Simulation summary

rev-vdW-DF2 predicts that an ordered monolayer of the carboxylic acid C12H24O3 (R-COOH → RCOO* + ½ H2, R = 11-hydroxyundecyl) on pristine Mo(110) (surface density 3.58 molecules per nm², 1 in each cell) (remark: a carboxylate has bent over, and binds through its carbon too) has a number of gauche bonds in the tails of 0 per cell, a mean number of bonds to the surface of 6 per molecule, a mean bond length from the molecule's O to the surface's Mo of 2.17 Å and a mean bond length from the molecule's C to the surface's Mo of 2.40 Å.